First-principles data

formula & symmetry & case & method & surface energy [J/m²] \\
\hline
vacancy-ordered double perovskite Cs2PbCl6 & Fm-3m & (110) surface, 11.5 Å film & PBE & 0.07 \\